Computed values

Task: estimate the CCSD(T)//ωB97X-D3(BJ) result for fragmentation of a free In(AsH₃) molecule into AsH₃⁺ + In⁻ by inelastic electron scattering (remark: not checked against measurements; an atom's spin-orbit lowering may be too small).
Answer: thermochemical threshold energy at 0 K 9.37 eV

Q: What does a collision-limit estimate on ωB97M-V//PBE0-D3(BJ) give for the gas-phase reaction Ga(MeCp) → Ga + MeCp (remark: not checked against measurements)?
A: The log10 of an upper bound on the high-pressure rate constant in s⁻¹ (200 °C) is -20.2, the log10 of an upper bound on the high-pressure rate constant in s⁻¹ (300 °C) is -13.7 and the log10 of an upper bound on the high-pressure rate constant in s⁻¹ (400 °C) is -9.1.

Task: estimate the G0W0@r2SCAN + r2SCAN relaxation energies result for Au at an interstitial site in polar orthorhombic HfO₂ in Pca2₁, no. 29 (remark: a lower state may be missing; spin-orbit coupling matters here, and is left out; less sure for a partly filled d or f shell; the carriers may be the host's own; the host's gap may be too narrow; not converged with the cell's size; not checked against measurements).
Answer: transition level above valence band (+3/+1) 1.52 eV and transition level above valence band (+1/-1) 3.45 eV

Q: What does r2SCAN+rVV10 give for perovskite-phase SrTiO₃ with Hf occupying 1 of the Ti sites in 4 formula units ((001) epilayer with -2% biaxial strain, sp. gr. P4, pseudocubic a ≤ b) (remark: not checked against measurements; for one orientation of the dopants; omits the quantum motion that keeps real SrTiO3 non-polar; includes local shifts around the defects)?
A: The mean polar displacement of Ti along a is 0.000 Å, the mean polar displacement of Ti along b is 0.000 Å and the mean polar displacement of Ti along c is 0.099 Å.

Task: estimate the ωB97M-V//ωB97X-D3(BJ) result for gaseous ScI2 (name: scandium diiodide).
Answer: change in the cation's energy on relaxing from the neutral's geometry -0.38 eV

Q: What does r2SCAN on r2SCAN+rVV10 geometries give for a surface Mo atom (bonded to 10 Mo, and to N of the adsorbate; 0.1 Å above the adsorbate-free surface's top heavy atom; one of 3 alike) beside reacted Ta(NMe2)5 (split into C8H24N4Ta (on Mo) and C2H6N (on Mo)) on clean Mo(110) surface (surface coverage 0.89 nm⁻²) (remark: other products may be lower)?
A: The Bader charge of Mo (ground state) is 0.17 e, the Bader charge of Mo (with the core hole, counting its charge) is -0.29 e and the range of the initial-state Mo 3d5/2 shifts over the like atoms (highest less lowest) is 0.08 eV.

Task: estimate the r2SCAN-D4/SMD//B3LYP-D4 result for the aqueous cleavage of the Si-N bond of Si(OH)3-NHSi(OH)3 (a cluster model of silicon nitride) by H3PO4 (3 further explicit waters, etchant at 1 mol/L, associative path) (remark: this method missed its lab check; the change with temperature is unreliable; ωB97M-V's Si-N barriers are far below those from measured etch rates).
Answer: log10 of the Eyring rate per bond in s⁻¹ (80 °C, 1 mol/L of etchant) 7.2 and log10 of the Eyring rate per bond in s⁻¹ (160 °C, 1 mol/L of etchant) 6.0

Task: estimate the HSE06//r2SCAN+rVV10 result for the reaction HCl(g) → Cl(surface) + 1/2 H2(g) on initially bare InP(110), after adsorbing 4.1 Cl per nm² (1.47 nm² cell) (remark: r2SCAN+rVV10 missed its lab check on metals; a rebuilt layer, which a real surface needn't reach).
Answer: mean reaction energy (from zero up to this coverage) -0.81 eV

Q: What does PBEsol ΔSCF on HSE06 geometries give for an O atom (bonded to 3 Al at 1.77 to 1.93 Å; 3.1 Å from the defect's centre; 3.2 Å into the amorphous Al2O3 from the interface) at an O vacancy with added F (charge +1; 0.9 Å into the amorphous Al2O3 from the interface) in a stack of amorphous Al2O3 on β-Ga2O3(-201) (remark: atoms' shifts narrowly missed their lab check; one small model of the interface; the glass has partly ordered)?
A: The core-level O 1s binding-energy shift (relative to the same atom without the defect) is 0.61 eV, the initial-state part of the O 1s shift (relative to the same atom without the defect) is 0.61 eV and the final-state (screening) part of the O 1s shift (relative to the same atom without the defect) is 0.00 eV.

Task: estimate the DFT (r2SCAN) result for the O-H pair (O_N–Hᵢ) in GaN (most favourable atomic arrangement for each defect charge) (remark: the pair may not be bound; not checked against measurements).
Answer: lowest principal value of the elastic dipole (positive if it expands the crystal) (charge +2, Fermi level at the valence band top) 3.4 eV, middle principal value of the elastic dipole (positive if it expands the crystal) (charge +2, Fermi level at the valence band top) 6.8 eV and highest principal value of the elastic dipole (positive if it expands the crystal) (charge +2, Fermi level at the valence band top) 11.2 eV

Task: estimate the r2SCAN with half a core hole result for an O atom (neighbours In at 2.11 Å (which has 4 O), In at 2.19 Å (6 O), In at 2.27 Å (6 O), In at 2.45 Å (5 O); 2.59 Å from the defect) at an O vacancy (charge +2; the missing O was bonded to 3 In; nearest metals In at 2.3 Å, In at 2.5 Å, In at 2.6 Å, In at 2.6 Å and Ga at 3.5 Å) in amorphous In-Ga mixed oxide with a molar In-to-Ga ratio of 3:1 (1 eV broadening applied, energy calibrant: measured ZnO peak) (remark: such values missed their lab check; a learned potential made the glass).
Answer: onset of the O K-edge absorption (where the cross-section reaches 0.25 Mb) 530.66 eV, centroid of the O K-edge absorption (over 528 to 548 eV) 537.73 eV, peak energy of the O K-edge absorption (1st of 4 peaks) 533.2 eV, peak energy of the O K-edge absorption (2nd of 4 peaks) 536.9 eV, peak energy of the O K-edge absorption (3rd of 4 peaks) 538.6 eV and peak energy of the O K-edge absorption (4th of 4 peaks) 545.0 eV

Q: What does rev-vdW-DF2 give for the bond scission of adsorbed CH₃NH₂ that gives CH₃NH* and H* on nickel (111) (remark: this method missed its lab check)?
A: The activation barrier from the adsorbed reactant is 1.23 eV and the energy of the transition state relative to the gas-phase reactant is 0.08 eV.

Task: estimate the r2SCAN with HSE06 band edges result for N at the O position in alpha-Al₂O₃ in R3̄c, no. 167 (remark: the host's gap may be too narrow; this method missed its lab check).
Answer: transition level above valence band (+1/0) 1.40 eV, transition level below conduction band (+1/0) 6.71 eV, transition level above valence band (0/-1) 3.15 eV and transition level below conduction band (0/-1) 4.96 eV

Task: estimate the optB88-vdW//r2SCAN+rVV10 result for the reaction MoO2Br2 → MoO2Br* + Br* at a full inhibitor layer of acetylacetone (enol) (bound by Hacac → C5H7O2* + ½ H2; 3.4 per nm²), less one molecule per cell, on pristine (100) surface of TiN (A = 1.78 nm² per cell) (remark: not checked against measurements; from a constrained structure, not a true saddle; the top may be a constrained point on the way into the layer).
Answer: transition-state energy (relative to the separated reactants) -0.91 eV and shift of the transition-state energy by the inhibitor (inhibited less uninhibited surface, each at its best site) 2.80 eV

Task: estimate the r2SCAN ΔSCF result for an In atom (neighbours O at 2.15, 2.21, 2.22, 2.34 and 2.48 Å; H at 1.86 Å; nearest metal Zn at 3.12 Å; 1.86 Å from the defect) at an O vacancy holding one H (charge +1; as H on metal; the missing O was bonded to 3 In and 1 Zn; nearest metals In at 2.0 Å, In at 2.2 Å, Zn at 2.2 Å, In at 2.7 Å and In at 3.5 Å) in a-InGaZnO (In:Ga:Zn = 5:1:3) (remark: not checked against measurements; a learned potential made the glass; without the cell's charged background, about 0.2 eV higher per unit of positive charge).
Answer: core-level In 3d binding-energy shift (relative to its element's mean in the defect-free film) 0.32 eV

Q: What does rev-vdW-DF2 give for the elementary step WO₂Cl₂(ads) + Si(ads) → WO₂Cl(ads) + SiCl(ads) on tetragonal WSi₂(112) with Si termination (remark: this method puts whole depositions too far uphill)?
A: The reaction energy (each species adsorbed separately) is -0.27 eV.

Q: What does DD-PBE0 on HSE06 geometries give for Mn at the Si position in 4H-CSi in P6₃mc, no. 186 (4H polytype, charge -2, spin 5/2, on the hexagonal site of Si, about C3v symmetry, nucleus: Si with 4 C at 1.82 to 1.90 Å, 3.08 Å from the atom with the most spin, mean of 9 alike)?
A: The net spin on the atom (in its Voronoi cell) is 0.027 electrons.

Q: What does ωB97M-V//ωB97X-D3(BJ) give for the gas-phase dissociative electron attachment e⁻ + SnMe3(OMe) → SnMe2(OMe) + CH3⁻ (remark: not checked against measurements)?
A: The thermochemical threshold energy at 0 K is 2.89 eV.

Task: estimate the PW6B95-D3(BJ)//ωB97X-D3(BJ) result for the gas-phase protolysis Ir(C2H4)2Cp + HCOOH → Ir(C2H4)2(HCOO) + CpH (remark: the same calculation in ωB97M-V missed its lab check on activation energies).
Answer: activation enthalpy at 298 K (from separated reactants, singlet path) 114.9 kJ/mol

Task: estimate the DFT (r2SCAN) result for an O atom (bonded to 2 In and 2 Zn; to 1 In and 2 Zn without the defect; 2.97 Å from the defect) at an O vacancy holding two H (charge +2; as one H on metal and a hydroxyl; the missing O was bonded to 2 In and 1 Ga; nearest metals Ga at 1.7 Å, In at 2.1 Å, Zn at 3.2 Å, In at 3.3 Å and Zn at 3.4 Å) in amorphous In-Ga-Zn oxide (In:Ga:Zn = 5:1:6) (remark: such values missed their lab check; a learned potential made the glass).
Answer: quadrupole coupling C_Q of ¹⁷O -3.70 MHz and field-gradient asymmetry η 0.52

Q: What does ωB97M-V//ωB97X-D3(BJ) give for gaseous CH2CH2OH (remark: not checked against measurements)?
A: The adiabatic ionization energy (the cation is rearranged) is 6.29 eV.

Q: What does ωB97M-V/SMD//B3LYP-D4 with no outer waters give for the aqueous conversion of [Ni(OH)2(H2O)4]⁺ (octahedral, doublet) to [Ni(OH)2(H2O)3]⁺ (square pyramidal, doublet) (water gained or lost referenced to the liquid) (remark: not checked against measurements)?
A: The standard Gibbs energy change at 25 °C is 16.4 kJ/mol.

Q: What does r2SCAN+rVV10 give for an unsupported 8-cation-layer (110) slab cleaved from ferroelectric o-ZrO₂ (Pca21) (polarization along c, H₂O adsorbed on both sides, 1 per side per 37 Å² surface cell) (remark: not checked against measurements)?
A: The energy relative to the bulk monoclinic (P21/c) phase and free H2O at 0 K is 307.1 meV per cation and the energy of the crystal that it was cut from relative to the bulk monoclinic (P21/c) phase is 34.8 meV per cation.

Task: estimate the PBEsol on rescaled r2SCAN geometries result for a freestanding (100) thin film (t = 0.38 nm) of Rh in Fm3̄m, no. 225 (2-atomic-layer-thick film) (remark: functionals differ widely on its moments).
Answer: largest atomic magnetic moment 0.22 μB and net sum of the atomic magnetic moments (per 2-atom cell) 0.44 μB